Calculated properties

Within DFT-PBEsol, ordered CdPbSb1.5P0.5 (space group C2) is found to have an average Pb-site bond length (4 nearest neighbors) of 2.845 Å.

In1 La4 Pb1 Rh4 (space group C2/m) was studied in DFT-r2SCAN, where its average Pb-site bond length (4 nearest neighbors) equals 2.834 Å.

Cd1 Mg3 Pb1 Se1 Te4 (space group Cm) was studied in DFT-PBEsol, where its average Pb-site bond length (4 nearest neighbors) equals 3.017 Å.